rhombohedral Li₄ZnN₂ (R-3m) / DFT-PBEsol / calculated direct band gap: 2.037 eV
orthorhombic InSn(001) slab (Pmmn), 20.1-Å-thick slab / HISS (remark: doubtful: it includes the strain energy of another functional's geometry) / γ_surf: 0.28 J/m2